Simulation summary

compound & system & functional & remark & result \\
\hline
0.25 ML O(fcc)/Ir(111)-(2×2) & Cl atom (bonded to Al, and to Ir of the surface) of intact adsorbed AlMeCl2, coverage = 0.98/nm2 & RPBE ΔSCF on r2SCAN+rVV10 geometries & its lab check passed, but had no case like this; at best metastable, as a reacted form is lower & Cl 2p3/2 core-level binding energy (CLBE, Fermi-level reference, aligned to one measured peak) 198.46 eV \\
OH-terminated MgO(111) with a bridging OH density of 13.1 nm⁻² & Cl atom (in Cl3Ti; bonded to Ti; accepting an H bond from O; Cl-Ti 2.29 Å; one of 2 alike) of the adsorbed product of the step O-H* + TiCl4 → O-TiCl3* + HCl, coverage = 1.09/nm2 & r2SCAN ΔSCF on r2SCAN+rVV10 geometries & its lab check passed, but had no case like this; the product may have lower forms & Cl 2p3/2 binding energy (referenced to the vacuum level of the adsorbate-free surface, calibrated to one measured line) 201.06 eV \\
bare C54-TiSi2(001) & Cl atom (bonded to W, and to Ti of the surface; one of 4 alike) of intact adsorbed WCl5, coverage 0.64 per nm² & RPBE ΔSCF on r2SCAN+rVV10 geometries & its lab check passed, but had no case like this; the thin slab distorts; the surface is metastable, as it has a lower form; at best metastable, as a reacted form is lower & Cl 2p3/2 core-level binding energy (CLBE, Fermi-level reference, aligned to one measured peak) 198.70 eV \\
(110) surface of molybdenum with a 2×1 superstructure of oxygen in threefold hollows at half-monolayer coverage & Cl atom (bonded to W; Cl-W 2.27 Å; one of 2 alike) of intact adsorbed WCl5, coverage = 0.89/nm2 & PBEsol ΔSCF on r2SCAN+rVV10 geometries & its lab check passed, but had no case like this; partly dissociated, with a bond stretched by over 18%; at best metastable, as a reacted form is lower; may include a change of magnetic state & Cl 2p3/2 core-level binding energy (CLBE, Fermi-level reference, aligned to one measured peak) 198.20 eV \\
bare Ge(100), with buckled dimers (p(2×2)) & Cl atom (bonded to B, and to Ge of the surface) of intact adsorbed BCl3, coverage 0.78 per nm² & r2SCAN ΔSCF on r2SCAN+rVV10 geometries & its lab check passed, but had no case like this; partly dissociated, with a bond stretched by over 18%; at best metastable, as a reacted form is lower & Cl 2p3/2 binding energy (referenced to the vacuum level of the adsorbate-free surface, calibrated to one measured line) 203.55 eV \\
pristine tungsten (110) substrate & Cl atom (bonded to 3 W of the surface; one of 2 alike) of reacted SOCl2 (split into S (on W), O (on W) and 2 × Cl (on W)), coverage = 0.88/nm2 & PBEsol ΔSCF on r2SCAN+rVV10 geometries & its lab check passed, but had no case like this; other products may be lower & Cl 2p3/2 core-level binding energy (CLBE, Fermi-level reference, aligned to one measured peak) 199.67 eV \\